First-principles data

| Formula | Symmetry | Functional | Formation energy from the elements [eV atom⁻¹] |
|---|---|---|---|
| ZrNb3S6 | P6_322 | DFT (r2SCAN) | -1.47 |
| NaMnNpBr6 | P-31c | r²SCAN+U+rVV10 | -1.64 |
| Li3Hg2PtO6 | C2/m | DFT (r2SCAN) | -1.04 |
| RbRe2O4F7 | P2/c | r²SCAN+rVV10 | -2.37 |